{"compound": "amorphous SiO2 with 4.1 OH per nm²", "system": "reaction O-[C5H10F3Si]* + MoCl5 → O-MoCl4* + [C5H10F3Si]Cl at a full inhibitor layer of (dimethylamino)dimethyl(3,3,3-trifluoropropyl)silane (bound by SiMe2(C2H4CF3)(NMe2) + H* → SiC5H10F3* + C2H7N; 2.1 per nm²), less one molecule per cell,, 1.45 nm² cell, gas at 10 Pa", "method": "transition-state theory on optB88-vdW//r2SCAN+rVV10", "remark": "not checked against measurements; one patch of a glass that a learned potential made; the slab has a lower form; with estimated vibrations", "log10 of the net rate per site in s⁻¹ at 250 °C, for this reaction in the absence of competing ones": -12.8, "log10 of the net rate per site in s⁻¹ at 400 °C, for this reaction in the absence of competing ones": -10.2, "log10 of the net rate per site in s⁻¹ at 550 °C, for this reaction in the absence of competing ones": -8.4}
{"compound": "HfO2(-111) (monoclinic, hydroxylated, terminal OH 2.3/nm², bridging OH 2.3/nm²)", "system": "reaction Ru(tmm)(CO)3 → RuC7H6O3* (in which the surface's O-H bond parts; Ru(tmm)(CO)3 = tricarbonyl(trimethylenemethane)ruthenium) at a full inhibitor layer of (dimethylamino)trimethylsilane (bound by SiMe3(NMe2) + H* → SiC3H9* + C2H7N; 3.1 per nm²), in-plane cell area 1.31 nm², pressure of the gas 10 Pa", "method": "transition-state theory on optB88-vdW//r2SCAN+rVV10", "remark": "not checked against measurements; a higher saddle may lie on the way; other bonds change too; the product can fall back, so it assumes a further step that takes 1 s; with estimated vibrations", "log10 of the net rate per site in s⁻¹ at 150 °C, for this reaction in the absence of competing ones": -49.8, "log10 of the net rate per site in s⁻¹ at 250 °C, for this reaction in the absence of competing ones": -43.2, "log10 of the net rate per site in s⁻¹ at 350 °C, for this reaction in the absence of competing ones": -38.7}
{"compound": "bare Mo(110)", "system": "reaction [C4H9S]* + MoO2Cl2 → Cl* + [C4H9S]MoO2Cl* at a full inhibitor layer of butanethiol (bound by BuSH → C4H9S* + ½ H2; 5.9 per nm²), less one molecule per cell,, 1.54 nm² cell, gas at 10 Pa", "method": "transition-state theory on r2SCAN+rVV10", "remark": "not checked against measurements; from a constrained structure, not a true saddle; the adsorbed precursor is ionized, so this holds only at about one per cell; the top may be a constrained point on the way into the layer; the top of the way in, as none of the reaction's own was located; with estimated vibrations", "log10 of the net rate per site in s⁻¹ at 250 °C, for this reaction in the absence of competing ones": 0.3, "log10 of the net rate per site in s⁻¹ at 400 °C, for this reaction in the absence of competing ones": 0.1, "log10 of the net rate per site in s⁻¹ at 550 °C, for this reaction in the absence of competing ones": 0.1}
{"compound": "bare TiN(100)", "system": "reaction C5H13O2Si* + H2O → C5H14O3Si + H* at a full inhibitor layer of trimethoxy(propyl)silane (bound by Si(nPr)(OMe)3 → SiC5H13O2* + CH3O*; 1.7 per nm²), 1.78 nm² cell, gas at 10 Pa", "method": "transition-state theory on rev-vdW-DF2//r2SCAN+rVV10", "remark": "r2SCAN+rVV10 missed its lab check on layers' densities and losses; its electronic state is in doubt; other bonds change too", "log10 of the net rate per site in s⁻¹ at 150 °C, for this reaction in the absence of competing ones": -11.5, "log10 of the net rate per site in s⁻¹ at 250 °C, for this reaction in the absence of competing ones": -9.1, "log10 of the net rate per site in s⁻¹ at 350 °C, for this reaction in the absence of competing ones": -7.5, "log10 of the net rate per site in s⁻¹ at 450 °C, for this reaction in the absence of competing ones": -6.4}
{"compound": "Si-H/NH-terminated β-Si3N4(0001) (6.0 and 6.0 nm⁻², respectively)", "system": "reaction Si-H* + Hf(NMe2)4 → Si-NMe2* + HfH(NMe2)3 (Hf(NMe2)4 = tetrakis(dimethylamido)hafnium), in-plane cell area 1.50 nm², pressure of the gas 10 Pa", "method": "transition-state theory on rev-vdW-DF2//r2SCAN+rVV10", "remark": "this method missed its lab check on sticking probabilities; with estimated vibrations", "log10 of the net rate per site in s⁻¹ at 150 °C, for this reaction in the absence of competing ones": -15.8, "log10 of the net rate per site in s⁻¹ at 250 °C, for this reaction in the absence of competing ones": -14.2, "log10 of the net rate per site in s⁻¹ at 350 °C, for this reaction in the absence of competing ones": -13.0, "log10 of the net rate per site in s⁻¹ at 450 °C, for this reaction in the absence of competing ones": -12.2}
{"compound": "clean Cu(111)", "system": "reaction Ru(EtCp)2 → C14H17Ru* + H* (by C-H scission; Ru(EtCp)2 = bis(ethylcyclopentadienyl)ruthenium) at a full inhibitor layer of butylsilane (bound by SiH3(nBu) → SiC4H11* + ½ H2; 6.1 per nm²), less one molecule per cell,, in-plane cell area 1.48 nm², pressure of the gas 10 Pa", "method": "transition-state theory on r2SCAN+rVV10", "remark": "not checked against measurements; a product has no bond to the surface, and might desorb; an unconfirmed saddle; assumes that the H is carried off; with estimated vibrations", "log10 of the net rate per site in s⁻¹ at 150 °C, for this reaction in the absence of competing ones": -22.1, "log10 of the net rate per site in s⁻¹ at 250 °C, for this reaction in the absence of competing ones": -18.0, "log10 of the net rate per site in s⁻¹ at 350 °C, for this reaction in the absence of competing ones": -15.2}
{"compound": "bare Ru(0001)", "system": "reaction Ru(tmm)(CO)3 → C7H5O3Ru* + H* (by C-H scission; Ru(tmm)(CO)3 = tricarbonyl(trimethylenemethane)ruthenium) at a full inhibitor layer of 1-hexene (bound by BuCHCH2 → C6H11* + ½ H2; 4.4 per nm²), 1.57 nm² cell, gas at 10 Pa", "method": "transition-state theory on rev-vdW-DF2//r2SCAN+rVV10", "remark": "not checked against measurements; an unconfirmed saddle; assumes that the H is carried off; the inhibitors move aside, over an unknown barrier; with estimated vibrations", "log10 of the net rate per site in s⁻¹ at 150 °C, for this reaction in the absence of competing ones": -22.5, "log10 of the net rate per site in s⁻¹ at 250 °C, for this reaction in the absence of competing ones": -18.4, "log10 of the net rate per site in s⁻¹ at 350 °C, for this reaction in the absence of competing ones": -15.6}
{"compound": "hydroxylated ZrO2(-111) in the monoclinic phase, with 4.5 bridging OH/nm²", "system": "reaction [C2H5O]* + Ru(tmm)(CO)3 → [C2H5O]Ru(tmm)(CO)2* + CO (Ru(tmm)(CO)3 = tricarbonyl(trimethylenemethane)ruthenium) at a full inhibitor layer of ethanol (bound by EtOH + OH* → C2H5O* + H2O; 4.5 per nm²), in-plane cell area 1.33 nm², pressure of the gas 10 Pa", "method": "transition-state theory on r2SCAN+rVV10", "remark": "not checked against measurements; an unconfirmed saddle; with estimated vibrations", "log10 of the net rate per site in s⁻¹ at 150 °C, for this reaction in the absence of competing ones": -22.5, "log10 of the net rate per site in s⁻¹ at 250 °C, for this reaction in the absence of competing ones": -18.4, "log10 of the net rate per site in s⁻¹ at 350 °C, for this reaction in the absence of competing ones": -15.5}